Calculated properties

At the DFT-PBEsol level, CdHgS2 (R3m) shows a heat of formation of -0.40 eV/atom.
At the r²SCAN+rVV10 level, a sheet of CoTeS (P3m1) (1 layer) shows a heat of formation of -0.17 eV/atom.